Calculated properties

crystal, space group, case, theory, remark, result
ZrLiNO, Pmmn, -, r2SCAN+D3(BJ), -, highest Γ-point phonon frequency of the simulation cell 612.8 cm⁻¹
Lu2In2GaN5, R-3m, -, AM05, -, calculated lowest direct band-gap energy E_dir 1.315 eV
Ga2AlPAs2, P3m1, at 2 GPa, PBEsol, -, average volume per atom 21.4 Å3/atom
AgBaIBr2, C2/m, -, r2SCAN+D4, -, electron effective mass m* 0.35 m₀
ZnHgMg2Te4, Pmm2, +1.6% (100) biaxial strain, PBEsol, doubtful, one-third of the trace of the high-frequency dielectric tensor 8.257; directionally averaged long-wavelength refractive index 2.873
Pb5SSe3Te, I4mm, -1.5% uniaxial strain parallel to [001], PET-OMat-S (machine-learned potential), -, average volume per atom 30.5 Å3/atom
chalcopyrite GaCuS2, -, -2% uniaxial strain parallel to [110], LDA, -, strain energy 2.568 meV atom⁻¹; axial stress under uniaxial loading (tensile positive) -2.268 GPa
AlRuSc2, Fm-3m, -, PBEsol+DMFT, -, max. long-lived d moment (PM state) 0.085 μB; max. instantaneous d moment 1.464 μB; QP mass enhancement 1.055
MoSrF6, I4/m, -2% uniaxial strain parallel to [110], PBEsol, -, calculated bandgap 0.00 eV
VCs2F4, I4/mmm, -, PET-OMat-S (machine-learned potential), -, average volume per atom 20.2 Å3/atom
SnSi5C6, P1, -, PBEsol, -, average volume per atom 11.6 Å3/atom
zinc blende BeS, F-43m, -1.5% (001) biaxial strain, MS-PBEl, -, calculated lowest direct band-gap energy E_dir 6.205 eV
V2CO, P4/mmm, -, MACE-MPA-0 (machine-learned potential), not the ground state, average volume per atom 10.8 Å3/atom
Rh2ZrSc, Fm-3m, -, r2SCAN, -, E_f -0.95 eV/atom
Al3As2Sb, Imm2, +4.5% biaxial strain in the (010) plane, SCAN+rVV10, -, strain energy 42.96 meV atom⁻¹; ⟨σ_∥⟩ (tension positive) 5.883 GPa
Ba2ZrTiN4, P4mm, "+2.4% biaxial strain in the (001) plane, other dimensions held", LDA, without LO-TO splitting, highest Γ-point phonon frequency 773 cm⁻¹
HfCrAs2, P-3m1, -1% (0001) biaxial strain, LDA, -, net spin moment 0.00 Bohr magnetons per atom
Ag2P2O7, C2/m, +2.25% shear strain between [001] and [010], r2SCAN, without LO-TO splitting, highest Γ-point phonon frequency 1111 cm⁻¹
LiPdZr, Fmm2, -, SG4, -, average volume per atom 16.6 Å3/atom
LiHF, C2/m, -, PBEsol+D4, -, average volume per atom 8.5 Å3/atom
Rh2Y2Sb, Immm, -, r2SCAN, -, e-ph coupling constant 0.372; electron mean free path λ (300 K) 5.969 nm
AgPd2V, P4/mmm, -, r2SCAN, -, a-axis length 2.776 Å; lattice parameter c 7.773 Å; theoretical density 10.30 g cm⁻³; mean distance to the closest neighbouring atom 2.675 Å
Pt3Ti2ZrSi3, P3m1, "biaxially strained by +2% in the (0001) plane, cell otherwise fixed", r2SCAN, -, mean distance to the closest neighbouring atom 2.555 Å; minimum first-shell coordination distance d_min of Zr 2.651 Å; d_max from Zr to its first coordination shell 2.687 Å
In4Ga2P3Bi3, Pmm2, -, PBEsol, -, lowest optical-branch frequency at the BZ center (negative for an imaginary mode) 15.30 cm⁻¹